Simulation summary

At the harmonic transition-state theory on RPBE//rev-vdW-DF2 level, Si3H8* → SiH3SiHSiH3* + H* on Cl-precovered, Si-terminated CoSi2(111) (9.0 Cl/nm²) (cell cross-section 1.12 nm^2) (remark: the surface itself rearranges; the layer rearranges into a higher form than its reference, and a lower one may exist; may include a further rebuilding of the surface; the reactant is unbound in this method, so this means little) shows a log10 k_fwd (s⁻¹) at 200 °C of -25.5, a log10 k_fwd (s⁻¹) at 300 °C of -19.1 and a log10 k_fwd (s⁻¹) at 400 °C of -14.6.
At the harmonic transition-state theory on r2SCAN+rVV10//rev-vdW-DF2 level, RhCl(CO)2(ads) → Rh(CO)2(ads) + Cl(ads) on Rh(211) at a NH precoverage of 7.5 nm⁻² (cell cross-section 1.07 nm^2) (remark: the same calculation in rev-vdW-DF2 missed its lab check on clean surfaces' barriers; the layer rearranges into a higher form than its reference, and a lower one may exist; an adsorbed state may be short-lived; the slab's lower magnetic state isn't used; may be too fast, as any rise to the separated fragments isn't counted) shows a log10 k_fwd (s⁻¹) at 200 °C of 12.5, a log10 k_fwd (s⁻¹) at 300 °C of 12.5 and a log10 k_fwd (s⁻¹) at 400 °C of 12.5.
At the harmonic transition-state theory on RPBE//rev-vdW-DF2 level, the decomposition Al(C2H5)2* → Al(C2H5)* + C2H5* on CuAl(001) in its η2 phase (Al/Cu-terminated, axes b < c < a) shows a log10 k_fwd (s⁻¹) at 200 °C of 9.7, a log10 k_fwd (s⁻¹) at 300 °C of 10.3, a log10 k_fwd (s⁻¹) at 400 °C of 10.7 and a base-10 logarithm of the per-site reverse rate constant in s⁻¹ at 300 °C and unit coverages of 5.7.
According to harmonic transition-state theory on optB88-vdW//rev-vdW-DF2, the reaction Ni(CH2CHCH2)(Cp)* → Ni(CH2CHCH2)* + (Cp)* on Si-terminated NiSi2(111) precovered with 2.6 N(CH3)2 per nm² (cell cross-section 1.15 nm^2) (remark: the same calculation in rev-vdW-DF2 missed its lab check on clean surfaces' barriers; may be too fast, as any rise to the separated fragments isn't counted) has a log10 k_fwd (s⁻¹) at 200 °C of 7.4, a log10 k_fwd (s⁻¹) at 300 °C of 8.4, a log10 k_fwd (s⁻¹) at 400 °C of 9.1 and a log₁₀ of the reaction probability per gas-surface collision at 300 °C, without blocking by the layer of 0.0.